At the r²SCAN level, monoclinic Y₆Sb₅Se in C2/m, no. 12 shows a length of lattice vector a of 7.533 Å, a lattice constant b of 13.02 Å and a lattice parameter c of 7.518 Å.

According to r²SCAN, tetragonal TiNi₆Zn in P4/mmm, no. 123 has a length of lattice vector a of 5.038 Å and a lattice parameter c of 3.528 Å.

According to r²SCAN+D3(BJ), Br substituting for S (site 1 of 4) in TiMo3S4Se4 in P3m1 (1 in 16) has a length of lattice vector a of 3.280 Å, a lattice parameter c of 25.29 Å, a mean distance between the dopant and its 3 nearest neighbours of 2.630 Å and a change in average atomic volume of 0.838 %.

According to r²SCAN, monoclinic Mg₂Hg₃Zn₂Te₇ in Cm, no. 8 has a length of lattice vector a of 19.71 Å, a lattice constant b of 4.532 Å, a lattice parameter c of 11.10 Å and an angle β between the conventional lattice vectors a and c of 111.7 °.

According to HSE06, Fr5HF4 in I4/m has a length of lattice vector a of 9.905 Å, a lattice parameter c of 6.267 Å, a crystal density of 6.439 g cm⁻³, a mean nearest-neighbor separation of 3.098 Å and a closest atom–atom distance of 3.089 Å.

At the r²SCAN level, Bi replacing Te in orthorhombic CaYCuSTe₂ in Cmcm, no. 63 (1 of 12 replaced) shows a length of lattice vector a of 4.128 Å, a lattice constant b of 14.03 Å, a lattice parameter c of 10.46 Å, an avg. dopant–NN distance of 2.712 Å and a change in average atomic volume of 0.005 %.

At the r²SCAN level, Al substituting for Ga in Mg14InGa in P4/mmm (1 in 4) shows a length of lattice vector a of 6.286 Å, a lattice parameter c of 8.902 Å, a mean distance between the dopant and its 12 nearest neighbours of 3.099 Å and a change in average atomic volume of 0.159 %.

According to HSE06, Ge substituting for O (site 2 of 3) in BaNb2O6 in Pbam (1 in 24) has a length of lattice vector a of 6.018 Å, a lattice constant b of 11.13 Å, a lattice parameter c of 4.035 Å, a mean distance between the dopant and its 2 nearest neighbours of 2.213 Å and a change in average atomic volume of 8.649 %.

At the r²SCAN level, Ga substituting for Ge in GeSiO4 in I-4 (1 in 5) shows a length of lattice vector a of 4.970 Å, a lattice parameter c of 7.560 Å, a mean distance between the dopant and its 4 nearest neighbours of 1.816 Å and a change in average atomic volume of 2.001 %.

According to r²SCAN, tetragonal RhPtNiAl₃ in P4mm, no. 99 has a length of lattice vector a of 2.940 Å and a lattice parameter c of 9.111 Å.

According to r²SCAN+rVV10, Sn replacing Ta (site 2 of 2) in 6R-TaSe₂ (1 of 8 replaced) has a length of lattice vector a of 3.523 Å, a lattice parameter c of 38.15 Å, a mean distance between the dopant and its 6 nearest neighbours of 2.745 Å and a change in average atomic volume of 3.490 %.

According to r²SCAN+rVV10, 1T-SnSe₂ has a length of lattice vector a of 3.829 Å and a lattice parameter c of 6.235 Å. In the lab, SnSe2 (P-3m1) shows a = 3.81, c = 6.14 Å (single crystal).

According to HSE06, triclinic La₂BiO₅ in P1, no. 1 has a length of lattice vector a of 5.666 Å, a lattice constant b of 17.00 Å and a lattice parameter c of 5.590 Å.

At the r²SCAN level, In replacing Zn in tetragonal Rh₄ZnGe₂ in P4/mmm, no. 123 (1 of 4 replaced) shows a length of lattice vector a of 4.169 Å, a lattice parameter c of 5.870 Å, a mean distance between the dopant and its 8 nearest neighbours of 2.608 Å and a change in average atomic volume of 1.925 %.

At the r²SCAN level, Ge replacing O in alpha-Ga₂O₃ (1 of 24 replaced) shows a length of lattice vector a of 5.072 Å, a lattice parameter c of 13.80 Å and a change in average atomic volume of 8.588 %.

According to r²SCAN, Mo replacing In in WZ InP (1 of 18 replaced) has a length of lattice vector a of 4.155 Å, a lattice parameter c of 6.823 Å, a mean distance between the dopant and its 4 nearest neighbours of 2.373 Å and a change in average atomic volume of -0.969 %.

According to HSE06, Mg2Cd3Te5 in I-4m2 has a length of lattice vector a of 4.618 Å, a lattice parameter c of 32.53 Å, a crystal density of 4.901 g cm⁻³, a mean nearest-neighbor separation of 2.816 Å and an average nearest-neighbor distance around Cd (CN = 4) of 2.841 Å.

At the r²SCAN level, orthorhombic ZrNiB₄ in Cmmm, no. 65 shows a length of lattice vector a of 7.128 Å, a lattice constant b of 9.119 Å and a lattice parameter c of 3.273 Å.

According to r²SCAN, monoclinic Sn₄AsSeS₂ in P2/m, no. 10 has a length of lattice vector a of 7.118 Å, a lattice constant b of 4.120 Å and a lattice parameter c of 7.172 Å.

At the r²SCAN+rVV10 level, Te substituting for Se (next to 1 Ti and 2 W) in W2TiMoSe8 in Pmm2 (1 in 16) shows a length of lattice vector a of 3.347 Å, a lattice constant b of 13.10 Å, a lattice parameter c of 5.842 Å, a mean distance between the dopant and its 3 nearest neighbours of 2.742 Å and a change in average atomic volume of 1.827 %.

According to r²SCAN, I substituting for Se (site 1 of 4) in Cd3Zn5S4Se4 in P3m1 (1 in 12) has a length of lattice vector a of 4.037 Å, a lattice parameter c of 26.92 Å, a mean distance between the dopant and its 4 nearest neighbours of 2.823 Å and a change in average atomic volume of 2.187 %.

According to r²SCAN, Pt3Ni in P-6m2 has a length of lattice vector a of 2.736 Å and a lattice parameter c of 8.923 Å.

According to r²SCAN, Ag substituting for Zn in zinc-blende ZnSe in F-43m (1 in 16) has a length of lattice vector a of 5.681 Å, a mean distance between the dopant and its 4 nearest neighbours of 2.582 Å and a change in average atomic volume of 0.818 %.

According to HSE06, Te replacing Y in scheelite-type YVO₄ (1 of 4 replaced) has a length of lattice vector a of 5.048 Å, a lattice parameter c of 11.25 Å, a mean distance between the dopant and its 8 nearest neighbours of 2.413 Å and a change in average atomic volume of 1.647 %.

According to r²SCAN, Ca replacing Ir in CuAu-type NbIr (1 of 16 replaced) has a length of lattice vector a of 2.891 Å, a lattice parameter c of 3.875 Å, a mean distance between the dopant and its 12 nearest neighbours of 2.960 Å and a change in average atomic volume of 2.305 %.

According to r²SCAN, orthorhombic NiAuSn₂ in Pmmn, no. 59 has a length of lattice vector a of 3.920 Å, a lattice constant b of 4.516 Å, a lattice parameter c of 9.027 Å, a crystal density of 10.25 g cm⁻³, a mean nearest-neighbor separation of 2.637 Å and a closest atom–atom distance of 2.592 Å.

At the r²SCAN level, Ni replacing Pt (9-fold site) in hexagonal HfPtAl in P6̄2c, no. 190 (1 of 12 replaced) shows a length of lattice vector a of 7.081 Å, a lattice parameter c of 7.133 Å, a mean distance between the dopant and its 9 nearest neighbours of 2.585 Å and a change in average atomic volume of -0.943 %.

According to r²SCAN, tetragonal ordered Ta₀.₅Nb₂.₅Ir in P4̄m2, no. 115 has a length of lattice vector a of 5.139 Å and a lattice parameter c of 5.166 Å.

According to r²SCAN, monoclinic InAl₅Sb₆ in Cm, no. 8 has a length of lattice vector a of 16.37 Å, a lattice constant b of 4.397 Å and a lattice parameter c of 10.51 Å.

According to HSE06, rhombohedral BeZn₄S₃Te₂ in R3m, no. 160 has a length of lattice vector a of 3.971 Å, a lattice parameter c of 48.95 Å, a crystal density of 4.635 g cm⁻³, a mean nearest-neighbor separation of 2.394 Å and a closest atom–atom distance of 2.324 Å.

At the r²SCAN level, Li replacing Cu (site 1 of 3) in orthorhombic Ca₄Cu₃Al in Pmm2, no. 25 (1 of 12 replaced) shows a length of lattice vector a of 4.240 Å, a lattice constant b of 4.367 Å, a lattice parameter c of 10.90 Å, a mean distance between the dopant and its 2 nearest neighbours of 2.584 Å and a change in average atomic volume of 1.561 %.

According to r²SCAN, Cu substituting for Zn (site 2 of 2) in Zr4NiZn3 in P4/mmm (1 in 12) has a length of lattice vector a of 3.276 Å, a lattice parameter c of 13.23 Å, a mean distance between the dopant and its 8 nearest neighbours of 2.842 Å and a change in average atomic volume of -0.378 %.